Within r2SCAN+rVV10, YH2Cl in No. 166 is found to have an average QTAIM atomic volume of Y of 13.4 Å³, an average QTAIM atomic volume of H of 7.7 Å³ and an average QTAIM atomic volume of Cl of 28.6 Å³.
Within r2SCAN+U, Fe6OF11 in No. 1 is found to have an average QTAIM atomic volume of Fe of 9.4 Å³, an average QTAIM atomic volume of O of 14.3 Å³ and an average QTAIM atomic volume of F of 13.2 Å³.
Sn3CaI8 in No. 166 was studied in r2SCAN+rVV10, where its average QTAIM atomic volume of Ca equals 14.5 Å³, its average QTAIM atomic volume of Sn equals 25.1 Å³ and its average QTAIM atomic volume of I equals 49.3 Å³.
CuBa2AsP in No. 59 was studied in r2SCAN+rVV10, where its average QTAIM atomic volume of Ba equals 28.1 Å³, its average QTAIM atomic volume of Cu equals 16.9 Å³, its average QTAIM atomic volume of As equals 38.7 Å³ and its average QTAIM atomic volume of P equals 30.9 Å³.
Within r2SCAN, ScAg2Ga2 in R-3m is found to have an average QTAIM atomic volume of Sc of 12.0 Å³, an average QTAIM atomic volume of Ag of 19.8 Å³ and an average QTAIM atomic volume of Ga of 18.6 Å³.
TaInSr2O6 in No. 225 was studied in r2SCAN, where its average QTAIM atomic volume of Sr equals 17.1 Å³, its average QTAIM atomic volume of In equals 10.6 Å³, its average QTAIM atomic volume of Ta equals 8.6 Å³ and its average QTAIM atomic volume of O equals 13.9 Å³.
Within r2SCAN, Sc8GeSe4S3 in R-3m is found to have an average QTAIM atomic volume of Sc of 11.2 Å³, an average QTAIM atomic volume of Ge of 29.0 Å³, an average QTAIM atomic volume of Se of 29.1 Å³ and an average QTAIM atomic volume of S of 25.4 Å³.
Within r2SCAN+rVV10, Zr2Te4O11Cl2 in No. 2 is found to have an average QTAIM atomic volume of Zr of 9.9 Å³, an average QTAIM atomic volume of Te of 18.7 Å³, an average QTAIM atomic volume of Cl of 29.8 Å³ and an average QTAIM atomic volume of O of 15.0 Å³.
Within r2SCAN, Heusler SnPt2Sc is found to have an average QTAIM atomic volume of Sc of 9.9 Å³, an average QTAIM atomic volume of Pt of 22.1 Å³ and an average QTAIM atomic volume of Sn of 16.7 Å³.
Within r2SCAN, ScCuKS3 in No. 11 is found to have an average QTAIM atomic volume of K of 20.8 Å³, an average QTAIM atomic volume of Cu of 12.1 Å³, an average QTAIM atomic volume of Sc of 10.1 Å³ and an average QTAIM atomic volume of S of 29.7 Å³.
Within r2SCAN+rVV10, GaZnLa3Se7 in No. 173 is found to have an average QTAIM atomic volume of La of 21.7 Å³, an average QTAIM atomic volume of Zn of 14.6 Å³, an average QTAIM atomic volume of Ga of 13.4 Å³ and an average QTAIM atomic volume of Se of 31.1 Å³.
Na4CmO4 in No. 12 was studied in r2SCAN, where its average QTAIM atomic volume of Na equals 9.4 Å³, its average Bader volume of Cm equals 16.1 Å³ and its average QTAIM atomic volume of O equals 19.2 Å³.
Within r2SCAN, FrAm2Ta3O10 in P4/mmm is found to have an average QTAIM atomic volume of Fr of 37.7 Å³, an average QTAIM atomic volume of Am of 18.8 Å³, an average QTAIM atomic volume of Ta of 9.4 Å³ and an average QTAIM atomic volume of O of 13.9 Å³.
Within r2SCAN, LaZn3Ge in Cmcm is found to have an average QTAIM atomic volume of La of 22.7 Å³, an average QTAIM atomic volume of Zn of 17.0 Å³ and an average QTAIM atomic volume of Ge of 22.5 Å³.
Within r2SCAN, In3CuPd2Mg3 in No. 189 is found to have an average QTAIM atomic volume of Mg of 6.3 Å³, an average QTAIM atomic volume of Pd of 27.6 Å³, an average QTAIM atomic volume of Cu of 18.1 Å³ and an average QTAIM atomic volume of In of 24.1 Å³.
NbFeTe2 in No. 14 was studied in r2SCAN+rVV10, where its average QTAIM atomic volume of Fe equals 12.6 Å³, its average QTAIM atomic volume of Nb equals 15.4 Å³ and its average QTAIM atomic volume of Te equals 33.6 Å³.